DFT results

## clean (0001) facet of Ru, reaction Ru(cymene)(chd) → C16H21Ru* + H* (by C-H scission; Ru(cymene)(chd) = (1,3-cyclohexadiene)(p-cymene)ruthenium) at a full inhibitor layer of butanethiol (bound by BuSH → C4H9S* + ½ H2; 5.7 per nm²), less one molecule per cell,, in-plane cell area 1.57 nm²
r²SCAN+rVV10 results
remark: an unconfirmed saddle
partial charge of the reacting Ru atom at the transition state from Bader analysis: 0.09 e
partial charge of the reacting C atom at the transition state from Bader analysis: -0.17 e
partial charge of the reacting H atom at the transition state from Bader analysis: -0.05 e